formula & space group & system & theory & result \\
\hline
Al1 Ga1 Ni1 Pt1 Zr8 & P422, #89 & 1 + 1 superlattice & vdW-DF3-opt2 & calculated VBM–CBM gap 0.00 eV \\
RhCu3 & I4/mmm & - & PET-OMat-S (machine-learned potential) & average volume per atom 12.5 Å³/atom \\